DFT results

GeTe2 (space group I-42d) by r2SCAN+rVV10 → calculated band gap 0.40 eV [observed: GeTe2 (phase not stated): optical gap = 0.81 eV (film, annealed at 160 °C, partly crystallised, Tauc plot)]